Computed values

1. orthorhombic ordered InTe₀.₅S₀.₅ (Pmn2₁, orthorhombic): PBEsol bulk modulus 30 GPa
2. tetragonal FrTl₂Cl₃ (I4/mmm, tetragonal), neutral Tl-on-Fr antisite defect, 30-atom cell: HSE06 theoretical widest gap near the Fermi level 4.030 eV, theoretical gap between filled and empty levels 4.030 eV
3. hexagonal Na₃Ba₃AsSb₂ (P6̄2m, hexagonal), neutral missing Sb atom, 27-atom cell: mTASK (remark: doubtful) theoretical widest gap near the Fermi level 1.170 eV
4. rhombohedral V₂AlC (vanadium aluminium carbide) (R3m, rhombohedral), (112̄0) face, 7.2 Å film: HSE06 work function 3.59 eV
5. orthorhombic Mn₄Co₆SiGe (Amm2, orthorhombic): PBEsol density of states within about 0.4 eV of the Fermi level 0.584 states/eV per atom, spin polarisation near the Fermi level 71.16 %, largest spin moment on one atom 3.001 μB, energy of mixing from Mn2Co3Si and Mn2Co3Ge in the Cmmm structure 2.906 meV/atom
6. Ni2ZnAl2 (P-3m1), (0001) surface, 9.7 Å film: PET-OMat-S (machine-learned potential) surface energy 1.58 J/m2
7. monoclinic YFeF₆ (C2/m, monoclinic), isolated sheet, 2 layers: LDA largest spin moment on one atom 4.257 μB
8. hexagonal BaAuSn(112̄0) surface (P6̄m2, hexagonal), 12.2 Å film: r2SCAN work function 3.41 eV
9. CaPd4Zn2 (I4/mmm): optB88-vdW (remark: doubtful: it includes the strain energy of another functional's geometry) energy of formation -0.55 eV/atom
10. orthorhombic Pd₃Au₃Cu₂(100) surface (Immm, orthorhombic), 5.9 Å film: PBEsol surface energy 1.73 J/m2
11. orthorhombic Ti₃Nb₃Rh₄Cu₄Al₂ (Fmm2, orthorhombic): r2SCAN energy of formation -0.35 eV/atom
12. tetragonal Ti₈Ta(110) surface (I4/mmm, tetragonal), 6.1 Å film: r2SCAN+D3(BJ)-ATM work function 4.08 eV
13. tetragonal SnGeC₄Si₂ (I4̄, tetragonal): RPA@r2SCAN energy of mixing from SnGe5Si2 and SnC5Si2 in the I-4 structure -274.5 meV/atom
14. trigonal MnNi₃Ga₂(101̄0) surface (P3̄m1, trigonal), 14.0 Å film: PBEsol net moment 0.65 μB/atom
15. orthorhombic Cu₂CdSiS₄ (Pmn2₁, orthorhombic), substitutional Fe on the Cu site, 1 in 8: TM net spin moment of the cell 3.001 μB, largest spin moment on one atom 2.574 μB
16. orthorhombic CrIr (Cmmm, orthorhombic): r2SCAN volume 12.8 Å³/atom
17. monoclinic Ba₂Sn₃S₈ (C2/m, monoclinic), substitutional Se on the S site (site 2 of 3), 1 in 16: r2SCAN lattice constant a 15.09 Å, lattice constant b 7.743 Å, lattice constant c 6.597 Å, mean distance from the doped site to its 2 nearest neighbours 2.670 Å, change in volume per atom 0.706 %
18. tetragonal Mo₂RuAl₅ (P4/mmm, tetragonal), neutral missing Ru atom, 32-atom cell: mBEEF density of states within about 0.4 eV of the Fermi level 0.604 states/eV per atom
19. orthorhombic Au₅Ag₄In₂(010) surface (Pbam, orthorhombic), 9.3 Å film: TASK (remark: doubtful) density of states within about 0.2 eV of the Fermi level 0.233 states/eV per atom
20. monoclinic HfZr₂Se₃Te₃ (Cm, monoclinic): optB86b-vdW (remark: doubtful: it includes the strain energy of another functional's geometry) energy of formation -1.11 eV/atom
21. tetragonal CaMg₂Au₂ (I4/mmm, tetragonal), substitutional Hf on the Ca site, 1 in 5: PBEsol substitution energy 1.69 eV
22. tetragonal MnAl₃ (P4₂/mnm, tetragonal): r2SCAN energy of formation -0.13 eV/atom; vs experiment: MnAl3 (phase not stated): formation enthalpy = -15.3 kcal/mol (298 K)
23. hexagonal Zr₆MnInBi (P6̄, hexagonal): vdW-DF-cx (remark: doubtful: it includes the strain energy of another functional's geometry) energy of mixing from Zr6MnIn2 and Zr6MnBi2 in the P-62m structure 3.399 meV/atom
24. rhombohedral Na₂SrSnCl₆ (R3, rhombohedral), substitutional Zn on the Na site (site 1 of 2), 1 in 8: PBEsol+SOC net spin moment of the cell 0.999 μB, largest spin moment on one atom 0.384 μB, largest orbital moment on one atom, in size 0.000 μB